First-principles data

- ScInN$_2$ [P3m1], +1% biaxial strain in the (0001) plane: PET-MAD-S 1.6 (machine-learned potential) energy relative to the unstrained cell 1.494 meV/atom, mean in-plane stress, positive in tension 1.518 GPa
- Ti$_2$ZrPb$_3$O$_9$ [Pm], -1.6% uniaxial strain along [001]: DFT-PBEsol energy relative to the unstrained cell 2.041 meV/atom, uniaxial stress, positive in tension -3.002 GPa
- TaAlBa$_2$O$_6$ [P4/mmm], +1.8% shear strain between [100] and [001]: DFT-r2SCAN energy relative to the unstrained cell 1.731 meV/atom, shear stress 2.396 GPa
- MoSeTe, 2D form, +1% biaxial strain in its plane: LAK energy relative to the unstrained cell 2.477 meV/atom, mean in-plane stress, positive in tension 1.125 N/m
- TiSi [Cmmm], +3% biaxial strain in the (001) plane: PET-OMAD-S (machine-learned potential) energy relative to the unstrained cell 16.11 meV/atom, mean in-plane stress, positive in tension 5.646 GPa
- Sn$_2$PbBaO$_6$ [P4/mmm], -3% uniaxial strain along [110]: SevenNet-l3i5 (machine-learned potential) energy relative to the unstrained cell 8.895 meV/atom, uniaxial stress, positive in tension -6.653 GPa
- Sn$_2$GeSi [Pm], -1% uniaxial strain along [001]: DFT-PBE energy relative to the unstrained cell 0.993 meV/atom, uniaxial stress, positive in tension -1.011 GPa
- AlGa$_2$InSb$_4$ [Pmm2], -1.5% uniaxial strain along [100], other dimensions held: PET-OMAD-S (machine-learned potential) energy relative to the unstrained cell 1.823 meV/atom, uniaxial stress, positive in tension -1.289 GPa
- wurtzite LiF [P6$_3$mc], +2% biaxial strain in the (0001) plane, other dimensions held: DFT-PBEsol energy relative to the unstrained cell 1.981 meV/atom, mean in-plane stress, positive in tension 2.415 GPa
- wurtzite InN [P63mc], -1% biaxial strain in the (10-10) plane: DFT-PBE energy relative to the unstrained cell 2.181 meV/atom, mean in-plane stress, positive in tension -2.083 GPa
- SnSSe [C2/m], -2% uniaxial strain along [010]: PBE+D3(BJ) energy relative to the unstrained cell 3.340 meV/atom, uniaxial stress, positive in tension -2.177 GPa
- BiSb3Se4Te2 [Pm], +2.4% biaxial strain in the (001) plane: PBE+D3(BJ) energy relative to the unstrained cell 7.268 meV/atom, mean in-plane stress, positive in tension 1.719 GPa
- GaAl$_2$P$_3$ [Cc], +3% biaxial strain in the (001) plane: DFT-PBEsol energy relative to the unstrained cell 20.31 meV/atom, mean in-plane stress, positive in tension 5.175 GPa
- V3Mn3Sn2 [Amm2], -0.8% biaxial strain in the (001) plane: SevenNet-l3i5 (machine-learned potential) energy relative to the unstrained cell 1.207 meV/atom, mean in-plane stress, positive in tension -1.638 GPa
- Ge$_4$N$_4$OS [Cm], -2% uniaxial strain along [010]: SevenNet-0 (machine-learned potential) energy relative to the unstrained cell 2.354 meV/atom, uniaxial stress, positive in tension -2.486 GPa
- Zn$_3$Mg$_4$O$_7$ [Cm], -3% uniaxial strain along [001]: SevenNet-l3i5 (machine-learned potential) energy relative to the unstrained cell 6.683 meV/atom, uniaxial stress, positive in tension -7.088 GPa